- wurtzite GaN (P63mc), Cd on Ga's site next to Ge on Ga's site, charge +1, spin 1/2, about C1 symmetry, nucleus: Ga with 4 N at 1.93 to 1.95 Å, 1.95 Å from the atom with the most spin, the lower in isotropic coupling's size of 2 such: HSE06 (remark: the isotropic part lacks core polarization) ⁶⁹Ga A-tensor eigenvalue of least magnitude -83.2 MHz, gallium-69 hyperfine parameter along the principal axis of second-strongest coupling -86.5 MHz, principal value of A(⁶⁹Ga) with the greatest magnitude -87.8 MHz
- clean (2×4)-reconstructed (001) surface of GaP with mixed dimers, reaction CBr4(g) → CBr3* + Br* (dissociative adsorption; CBr3 goes to the P atom and Br to the Ga atom) at the two atoms of one dimer (bare Ga and bare P), 2.36 nm² surface cell: RPBE//r2SCAN+rVV10 (remark: not checked against measurements) reactant adsorption energy (negative if bound) -0.02 eV, reaction energy with the separated reactants as the zero of energy, to the product -1.57 eV
- MgAl<sub>2</sub>O<sub>4</sub> spinel, argon in an interstitial position: G0W0 from r2SCAN + r2SCAN relaxation energies (remark: a lower state may be missing; the carriers may be the host's own; the host's gap may be too narrow; the carriers probably lie mostly on the host's atoms; not converged with the cell's size; not checked against measurements) transition level ε(2+/+) measured from the VBM 3.24 eV
- Al7BN8 (Cm), interstitial Si, an ordered alloy: DD-RSH-CAM (remark: the guest may have taken a host atom's site) Si–N nearest-neighbour bond length for charge +4 1.74 Å